Simulation summary

| Formula | Symmetry | System | Functional | Remark | Result |
|---|---|---|---|---|---|
| tetragonal NbAl3 (niobium trialuminide) | I4/mmm, no. 139 | Ge dissolved, Δμ_i ≤ 0 and vacancy E_f ≥ 0 as the only bounds on the rich limits, no limits from other compounds | RPBE on r2SCAN geometries | the same calculation in r2SCAN missed its lab check | activation energy for Al-vacancy-mediated diffusion at equilibrium under Nb-rich conditions, referenced to the most stable site 2.19 eV; activation energy for Al-vacancy-mediated diffusion at equilibrium under Al-rich conditions, referenced to the most stable site 2.74 eV |
| cubic AuAl2 (purple plague) | Fm-3m, no. 225 | Ru dissolved, Δμ_i ≤ 0 and vacancy E_f ≥ 0 as the only bounds on the rich limits, no limits from other compounds | PBEsol on r2SCAN geometries | the same calculation in r2SCAN missed its lab check; this route is in doubt | activation energy for Al-vacancy-mediated diffusion at equilibrium under Au-rich conditions, referenced to the most stable site 3.13 eV; activation energy for Al-vacancy-mediated diffusion at equilibrium under Al-rich conditions, referenced to the most stable site 5.84 eV |
| cubic RhAl (rhodium aluminide) | Pm-3m, no. 221 | Y dissolved, Δμ_i ≤ 0 and vacancy E_f ≥ 0 as the only bounds on the rich limits, no limits from other compounds | r²SCAN | this method missed its lab check; this route is in doubt | activation energy for Al-vacancy-mediated diffusion at equilibrium under Rh-rich conditions, referenced to the most stable site 1.92 eV; activation energy for Al-vacancy-mediated diffusion at equilibrium under Al-rich conditions, referenced to the most stable site 3.70 eV |
| cubic Al3Sc (scandium trialuminide) | Pm-3m, no. 221 | Re dissolved, Δμ_i ≤ 0 and vacancy E_f ≥ 0 as the only bounds on the rich limits, no limits from other compounds | r²SCAN | this method missed its lab check | activation energy for Al-vacancy-mediated diffusion at equilibrium under Al-rich conditions, referenced to the most stable site 3.93 eV; activation energy for Al-vacancy-mediated diffusion at equilibrium under Sc-rich conditions, referenced to the most stable site 3.28 eV |